F dopant at the O site of amorphous In-Zn-O with cation ratio In:Zn = 2:1, averaged over sites by DFT-HSE06 (remark: a learned potential made the glass; not checked against measurements; a lower hop is often missed; one hop doesn't show how mobile it is; the sites that gave a value needn't be typical) => smallest single-hop migration energy barrier for F at charge +1 1.27 eV
cubic diamond (C), Ca at a substitutional site, BTE-RTA at 300 K, neutral defect density of 1e20 cm^-3 by PBEsol (partly with r2SCAN force constants) + T-matrix and Boltzmann transport (remark: the same calculation in r2SCAN missed its lab check; rough, as its electronic state depends on the k-points; the force constants are rough; sensitive to a small gap between the defect's levels) => phonon frequency at 50% cumulative lattice thermal conductivity 5.4 THz, phonon MFP at 50% thermal conductivity accumulation 410 nm
fourth transition state in the aqueous cleavage of the Si-N bond of Si(NH2)2F-N(SiH3)2 (a cluster model of silicon nitride) by H3PO4 with H3O⁺, 3 further explicit waters, etchant at 1 mol/L, its parts already together, associative path; at this point: H transfer by ωB97M-V/SMD//B3LYP-D4 => WBI(Si–N_leaving) 0.63, q_IAO(central Si) 1.79 e, leaving N atom charge (IAO) -1.32 e
MoF₆ adsorbed on hydroxylated wurtzite ZnO(0001) with 5.6 bridging OH per nm², molecular adsorption, coverage 0.92 nm⁻² by r2SCAN+rVV10 (remark: partly dissociated, with a bond stretched by over 18%; the slab has an unscreened polarization field; a bond of the surface opens) => E_def(surface) 4.37 eV, deformation energy of the adsorbate 4.87 eV, interaction energy of adsorbate and substrate frozen in their adsorbed geometries -12.44 eV, dispersion component of the adsorption energy from the nonlocal correlation functional -0.39 eV
α-cristobalite SiO₂(101) surface with a single-silanol density of 4.9 nm⁻², reaction O-Co(iPr-amd)* + H2O + H2O → O-Co(OH)* + HiPr-amd + H2O (co-reactant's ligand exchange; following O-H* + Co(iPr-amd)2 → O-Co(iPr-amd)* + HiPr-amd; the grafted Co is bonded to one O and one OH of the surface; iPr-amd = N,N'-diisopropylacetamidinato), 1.63 nm² slab cell by r2SCAN+rVV10 (remark: this method missed its lab check on barriers; the reference surface isn't in its lowest form; the reference surface relaxed to a lower form) => activation energy with respect to the adsorbed reactant 0.26 eV, transition-state energy relative to the separated reactants -1.14 eV, activation energy of the reverse reaction starting from the adsorbed products 0.31 eV, effective energy barrier including the desorption step (largest climb from any state to any later state) 2.40 eV
6-cation-layer rutile (P42/mnm) GeO₂(110) slab in vacuum, p(2×1), clean surfaces, 1 Si on Ge sites per 36 Å², dopants in the central layers by r2SCAN on r2SCAN+rVV10 geometries (remark: not checked against measurements) => solution energy (taking up α-cristobalite and giving off rutile GeO2) 0.690 eV per Si, magnitude of the doping-induced change in the vacuum-level step 0.05 eV
H/Si₀.₅Ge₀.₅(100)-(2×1) at a coverage of one H on each dimer atom, etch step H2O2(g) → H2O (near the surface, with no covalent bond to it) + O (on a further Si and a further Si), with the surface's Si-Si parted (the first reaction of H2O2 near the Si-Ge back bond of (*Ge)2(*GeH)SiH), near the site: one Ge that starts bonded to Si at 2.39, Si at 2.40, Si at 2.44 and Ge at 2.45 Å, 1.22 nm² cell by transition-state theory on RPBE//r2SCAN+rVV10 (remark: r2SCAN+rVV10 missed its lab check on barriers; another bond may react more easily; one random arrangement of the alloy) => common logarithm of the rate in s⁻¹ per empty site for crossing the barrier from the gas at 1 Torr and 25 °C -14.3, common logarithm of the rate in s⁻¹ per empty site for crossing the barrier from the gas at 1 Torr and 250 °C -7.3, common logarithm of the rate in s⁻¹ per empty site for crossing the barrier from the gas at 1 Torr and 600 °C -3.4
wurtzite Zn₀.₆₇Mg₀.₃₃O doped with Al (8.33% of cation sites), charge-compensated by cation vacancies (4.17% of cation sites), zero external stress, single Zn₂₆Mg₁₆Al₄O₄₈ SQS cell, concerted ferroelectric switching via layered hexagonal geometry by DFT-PBEsol => Psp (half the switching charge along c) 75.3 μC cm⁻²
the gas-phase dissociation GeMe3(NiPr2) → GeMe3 + NiPr2 by ωB97M-V//ωB97X-D3(BJ) (remark: not checked against measurements) => BDE(0 K) 3.13 eV
elementary step Ir(1,5-cyclooctadiene)(cyclopentadienyl)* + O* → Ir(cyclo[CCH₂CH₂CHCHCH₂CH₂CH])(cyclopentadienyl)* + OH* over Ir(100), cod: 1,5-cyclooctadiene by harmonic transition-state theory on optB88-vdW//rev-vdW-DF2 (remark: the same calculation in rev-vdW-DF2 missed its lab check on barriers; a lower path, on which other bonds change too, may exist; a much lower path may exist) => log10(kf/s⁻¹) at 200 °C, per site at unit coverages -4.4, log10(kf/s⁻¹) at 300 °C, per site at unit coverages -1.4, log10(kf/s⁻¹) at 400 °C, per site at unit coverages 0.7
Si in place of Hf paired with a vacancy of O at the 180° domain wall on (010) in polar orthorhombic (Pca21) HfO2, with the tetragonal pattern kept and the polar layers in register, charge 0, defect at (0, 0, 0) and (0.25, -0.25, 0.25) of the non-polar parent's cell, 3-fold O site, one defect per 53 Å² of wall, wall moving with oxygen staying in its cation tetrahedron by r2SCAN on r2SCAN+rVV10 geometries (remark: not checked against measurements) => domain-wall propagation barrier in the absence of the defect, at equal wall area 0.282 eV
two-layer HfSSe on HfS₂ heterostructure in the AbC BaC stacking, with Se-Hf-S sequence from the bottom in the top layer, stacking sequence read from the bottom up, capital letters denote anions, lattice-matched by strain by r2SCAN+rVV10 (remark: not checked against measurements) => calculated energy gap 1.0 eV
Ga-Zn-O in the amorphous phase (Ga:Zn at. ratio 5:1), O atom (bonded to 2 Ga and 1 Zn; 3.25 Å from the defect) at interstitial H (charge +1; as a hydroxyl; nearest metals Ga at 2.5 Å, Ga at 2.6 Å, Ga at 2.6 Å, Ga at 2.7 Å and Ga at 3.3 Å) by DFT-r2SCAN (remark: such values missed their lab check; a learned potential made the glass; includes a lasting rearrangement of the glass) => ¹⁷O quadrupolar coupling constant C_Q 6.15 MHz, η (EFG) 0.31
rhombohedral LaAlO₃, complex formed by a missing Al atom and Mg replacing Al, lowest-energy configuration for each charge state by DFT-r2SCAN (remark: the pair may not be bound; not checked against measurements) => (4-/2-) CTL above the VBM 0.66 eV
Al(N(CH3)2) adsorbed on Al/Rh-terminated RhAl(110) precovered with 15.8 Al per nm², simulation cell of 1.01 nm² in the surface plane by optB88-vdW//rev-vdW-DF2 (remark: the same calculation in rev-vdW-DF2 missed its lab check on clean surfaces; the surface itself rearranges) => E_f (vs. Al(s), CH₄(g), NH₃(g), H₂(g)) 0.72 eV, ΔΔE_ads vs. clean surface (positive = weaker binding) 0.91 eV
cubic Y₂O₃, complex formed by Si replacing Y and Ge replacing Y, charge +1, spin 1/2, on the Y site with 6 O at a mean 2.28 Å and the Y site with 6 O at a mean 2.28 Å, about C1 symmetry, nucleus: O with 1 Ge at 1.85 Å and 3 Y at 2.36 to 2.48 Å, 1.85 Å from the atom with the most spin by DFT-HSE06 (remark: this charge is never the stable one) => p-projected spin magnetization within the atom's PAW sphere 0.043 electrons
Li-doped polar orthorhombic HfO₂ (Pca2₁) with Li on 6.25% of cation sites and charge-compensating vacancies on 4.69% of O sites, no applied stress, random alloy modelled by one Hf₃₀Li₂O₆₁ SQS, single-domain, axis convention: 1 the longest axis, 3 parallel to P on the fluorite-referenced branch by DFT-HSE06 (remark: not checked against measurements) => stiffness matrix element C44 74 GPa, stiffness matrix element C55 61 GPa, stiffness matrix element C66 83 GPa
polar orthorhombic (Pca21) HfO₂ with Sc on 9.38% of the cation sites and V on 9.38% of the cation sites, unstressed, one Hf₂₆Sc₃V₃O₆₄ SQS, uniform polarization inversion, polar → tetragonal → reversed polar by DFT-r2SCAN (remark: not checked against measurements; the tetragonal structure is distorted) => activation barrier for ferroelectric switching 55.3 meV per formula unit, total energy change on polarization reversal with the dopant configuration frozen -0.2 meV per formula unit, Psp (half the switching charge along c) 42.9 μC cm⁻²
pre-reaction complex of the gas-phase ligand exchange BCl(CH₃)₂ + Al(CH₃)₃ → B(CH₃)₃ + Al(CH₃)₂Cl, total electron spin 0 by ωB97X-D3(BJ) => r_Al–Cl (bond formed during the reaction) 2.60 Å, MBO of the Al–Cl bond that forms in the reaction 0.28
CoCl₂(10-14) with one added CoCl₂ unit, reaction Co* + N2H4(g) → Co(N2H4)* at the added Co atom (originally bonded to 4 Cl), lateral cell area of 1.49 nm² by r2SCAN+rVV10 (remark: not checked against measurements) => reaction energy of the ligand's uptake -2.14 eV
h-BN, complex formed by Si replacing B and C replacing N, measured cell parameters, net charge +1, electron spin 1/2, defect symmetry close to Cs by DFT-HSE06 => spin population summed over all B atoms 0.07 electrons, spin population summed over all C atoms 0.66 electrons, spin population summed over all N atoms 0.24 electrons, spin population summed over all Si atoms 0.03 electrons
ZrB₂ (P6/mmm), vacancy-assisted K migration, substitutional on the Zr site, paired with V_Zr by optB86b-vdW on r2SCAN geometries (remark: the same calculation in r2SCAN missed its lab check; may not be converged with the cell's size) => extrinsic diffusion activation energy (fixed vacancy concentration) 5.26 eV
Be-doped polar orthorhombic HfO₂ (Pca2₁) with Be on 3.12% of cation sites and charge-compensating vacancies on 1.56% of O sites, (001) film, equibiaxial strain -2%, one SQS realization (Hf₃₁BeO₆₃), lowest unconstrained path found for polarization switching in 32 f.u. by DFT-r2SCAN (remark: not checked against measurements; the path passes a structure below both polar states) => activation barrier for ferroelectric switching 40.6 meV per formula unit
zinc-blende GaAs (F-43m), Nb replacing Ga, spin-polarized, total moment 1 μB at charge state +1 and 2 μB at charge state 0 by DFT-HSE06 => (0/+) CTL above the VBM 0.26 eV, (0/+) CTL below the CBM 1.08 eV
gas-phase conversion of InF₃ to In(PH₂)F₂ via protonolysis by PH₃ with release of HF by CCSD(T)//ωB97X-D3(BJ) (remark: the same calculation in ωB97M-V missed its lab check on activation energies; its basis overbinds saddles with such heavy atoms, so the barrier is probably too low) => enthalpic barrier at 298 K from infinitely separated reactants along the singlet reaction path 10.2 kJ/mol
V₂N (P-31m), diffusion of interstitial O by r2SCAN+rVV10 on rescaled r2SCAN geometries (remark: not checked against measurements) => Em (3D diffusion, without ZPE) 2.69 eV, 3D diffusion barrier with r2SCAN zero-point correction 2.68 eV
RhH(CO)₄* → Rh(CO)₄* + H* on Rh(111) with 9.9 × 10¹⁴ H atoms/cm² present beforehand, simulation cell of 1.01 nm² in the surface plane by harmonic transition-state theory on rev-vdW-DF2 (remark: this method missed its lab check on clean surfaces' barriers; may be too fast, as any rise to the separated fragments isn't counted) => decadic logarithm of the reactive sticking coefficient at 300 °C in the absence of blocking by the layer 0.0
Si-doped MgZnO₂ (Pmc2₁), 12.5% Si_Mg, 2.6×10²¹ cm⁻³, ordered alloy, neutral dopants in a periodic supercell, undoped r2SCAN lattice parameters, without SOC by TASK on r2SCAN geometries (remark: the same calculation in HSE06 missed its lab check) => calculated Δ(EC − EV) of the pristine host with the same density n of jellium-compensated electrons -0.345 eV, increase in the optical gap ΔEg,opt (undoped host, equal electron density in jellium) 1.880 eV, optical effective mass for the same electron doping modelled by a uniform neutralising background instead of dopants 0.714 mₑ, unscreened ωp of the jellium-compensated pristine host at equal electron concentration 3.20 eV
amorphous In-Ga-Zn-O (In:Ga:Zn = 5:1:6), O atom (neighbours In at 2.05 Å (which has 3 O), In at 2.10 Å (6 O), In at 2.19 Å (6 O); 3.58 Å from the defect) at an O vacancy with one H 2.7 Å away (charge 0; as H on metal; the missing O was bonded to 2 In and 2 Zn; the metals nearest to the vacant site are In at 2.0 Å, Zn at 2.0 Å, In at 2.2 Å, Zn at 2.7 Å and Ga at 3.6 Å) by DFT-r2SCAN (remark: a learned potential made the glass; this form is never the stable one in HSE06) => spin-up minus spin-down s-electron count in the atomic PAW sphere 0.004 electrons, p-projected spin density integrated over the atomic PAW sphere 0.067 electrons
bixbyite In2O3 (Ia-3), N on O's site, charge +2, spin 1/2, about C1 symmetry, nucleus: O with 4 In at 2.16 to 2.23 Å, 2.71 Å from the atom with the most spin by PBEsol on HSE06 geometries => ¹⁷O isotropic hyperfine coupling constant -13.3 MHz, axial component of the ¹⁷O hyperfine tensor, (A∥ − A_iso)/2 -9.48 MHz, CQ(¹⁷O) 1.54 MHz, net spin within the atom's Voronoi cell 0.058 electrons
freestanding (101)-oriented tetragonal ZrO₂ (P42/nmc) thin film with a thickness of 6 cation layers, (hkl) referred to 3.6 × 3.6 × 5.2 Å, 2 H₂O taken up on each face, 2 Y-for-Zr substitution and 1 O vacancy per 45 Å² cell, dopants in the middle layers by r2SCAN+rVV10 (remark: not checked against measurements; sensitive to the arrangement of H; the k-mesh can miss a band edge) => depth of the valence band maximum below the higher of the two surface vacuum levels 6.88 eV, ionization potential (IP) at the face with the lower vacuum level 6.50 eV, EEA on the high-vacuum-level side of the film 2.64 eV, electron affinity of the surface with the lower vacuum level 2.26 eV, calculated energy gap (counting any surface states) 4.2 eV
second intermediate in the aqueous cleavage of the Si-O bond of Si(OH)3-OH by water (helped by H2PO4⁻), 3 further explicit waters, etchant at 1 mol/L, associative path; at this point: adduct by B3LYP-D4/C-PCM => length of the Si–O bond to the leaving group 1.917 Å